Sb3AlAs2P2 (space group Pmm2, No. 25) (1/1 SL) was studied in PBE, where its density of electronic states g(E) within roughly 0.4 eV on either side of the Fermi level equals 0.221 states/eV per atom.
Within PBEsol, PdPtAs4 (space group P-1, No. 2) (1/1 SL) is found to have a transverse acoustic velocity vT in polycrystalline form of 2.366 km s⁻¹ and an elastic Debye temperature θD of 292.1 K.
A sheet of InTe (two layers, turned 180°, Te over In) was studied in LDA, where its CBM depth below vacuum equals 4.29 eV.
Within PBE, Ta2CN (space group P-62m) (1 + 1 superlattice) is found to have an atomic volume of 11.9 A^3/atom.
Within PET-OMat-S (machine-learned potential), Ni6FePt (space group Fm-3m, No. 225) (1/1 SL) is found to have a bulk modulus K of 185 GPa.
Al2LaSbO6 (space group P4/mmm, No. 123) (2/2 SL) was studied in r2SCAN, where its conduction-band effective mass equals 0.54 mₑ.
LiAgTa2O6 (space group R-3, No. 148) (2/2 SL) was studied in PBE, where its harmonic mean of the directional hole effective masses equals 1.639 mₑ.
Ta6BSi2 (space group P-62m, No. 189) was studied in LDA (remark: doubtful: it includes the strain energy of another functional's geometry), where its heat of formation equals -0.45 eV/atom.
ordered In0.5Al0.5Sb0.25As0.5P0.25 (space group Pmm2, No. 25) (2/2 SL) was studied in PBE (remark: doubtful: the gap is so narrow that the bands may be inverted), where its harmonic mean of the directional hole effective masses equals 0.102 mₑ.
Within BLYP, CuIr (space group P4/mmm, No. 123) (1/1 SL) is found to have a c-axis resistivity scaling figure of merit (ρ0λ) of 5.828 10⁻¹⁶ Ω m².
Within r2SCAN+rVV10, a sheet of Hf2N2IBr is found to have a computed band gap Eg of 1.24 eV.
ordered KCl0.5I0.5 (space group R-3m, No. 166) was studied in PBEsol+D3(BJ) (remark: doubtful), where its harmonic mean of the directional hole effective masses equals 1.060 mₑ.
Within PBE+D3(BJ), a freestanding sheet of ordered In0.5Ga0.5S0.5Se0.5 is found to have a heat of formation of -0.50 eV/atom.
defect chalcopyrite HgAl2S4 was studied in MACE-MPA-0 (machine-learned potential), where its heat of formation equals -0.83 eV/atom.
Within PBE+D3(BJ), orthorhombic SiS2 (space group Ibam) is found to have a maximum phonon frequency at Γ (simulation cell) of 611.5 1/cm.
ZrSnSi4C2Ge4 (space group Pmm2, No. 25) (2/2 SL) was studied in PBE, where its heat of formation equals 0.28 eV/atom.
Within PBEsol+D3(BJ), a sheet of Bi2S3 (two layers, parallel, S over S) is found to have an ionization potential (IP) of 5.97 eV.
CoNiCu (space group P3m1, No. 156) was studied in PET-OMat-S (machine-learned potential), where its heat of formation equals 0.05 eV/atom.
Within r2SCAN+rVV10, Ru2Co3Ni3 (space group P-4m2, No. 115) (remark: doubtful: it includes the strain energy of another functional's geometry) is found to have a heat of formation of 0.09 eV/atom.
Within optB88-vdW, ZrTaCN (space group P4/mmm) is found to have a density of electronic states g(E) within roughly 0.4 eV on either side of the Fermi level of 0.322 states/eV per atom.
HfSnO4 (space group P2_1/c, No. 14) was studied in PBE, where its unit cell dimension a equals 5.840 angstrom, its b lattice parameter equals 4.847 angstrom, its cell parameter along the c axis equals 5.826 angstrom, its mass density equals 7.862 g cm⁻³, its mean distance to the closest neighbouring atom equals 2.086 angstrom and its β (conventional cell) equals 112.3 degrees.
Within PBE+D3, a freestanding sheet of ordered In0.5Ga0.5S (parallel-stacked bilayer, S on top of Ga) (remark: doubtful) is found to have a CBM depth below vacuum of 4.27 eV.
A sheet of ScSbTe3 (two layers, parallel, Te over Sb) was studied in r2SCAN+D3(BJ) (remark: doubtful), where its CBM depth below vacuum equals 3.44 eV.
When Si0.5Ge0.5 (alloy, amorphous) is measured, the optical gap is 1.45 eV (film, hydrogenated a-Si,Ge:H, about 50 at.% Ge, glow discharge, Tauc plot). Within PBE, SiGe (space group I-4m2) (3 + 3 superlattice) is found to have a computed band gap Eg of 0.47 eV.